DFT results

| Compound | Space group | System | Method | E_f [eV atom⁻¹] |
|---|---|---|---|---|
| Ta₅VSe₃ | Pmmn | spin polarisation off | r²SCAN+rVV10 | -0.52 |
| lithium metaarsenate (LiAsO₃) | C2/c | - | r2SCAN | -1.69 |
| RbBrCl | I4/mmm | - | r²SCAN+rVV10 | -1.53 |
| SbOCl₅ | R3 | - | r²SCAN+D3 | -0.72 |
| LiMgAs | F-43m | - | r2SCAN | -0.57 |
| Ba₂FeSnO₆ | P4/mmm | - | r2SCAN | -2.31 |
| MgRhB | P-62m | - | PBE | -0.33 |
| Ba₂AsF | P4/nmm | - | r²SCAN+rVV10 | -2.38 |